Mg2Ni9Ga8 in R-3m
functional: r²SCAN
smallest principal value of the phonon-limited resistivity tensor at 300 K: 4.01 μΩ·cm
ratio of the largest to the smallest principal resistivity: 7.54
electrical resistivity due to phonon scattering at 77 K, calculated with Ziman's formula and the r2SCAN functional: 1.38 μΩ·cm
temperature coefficient of the phonon-limited resistivity at 300 K in r2SCAN: 0.367 % per K
Drude momentum relaxation time at T = 300 K calculated with r²SCAN: 21.5 fs
ħω_p (r²SCAN): 4.89 eV

cubic HfP2O6 in Pa-3, no. 205
functional: HSE06
calculated smallest valence-to-conduction band separation at the same k-point: 6.52 eV
calculated band gap including spin-orbit coupling: 6.48 eV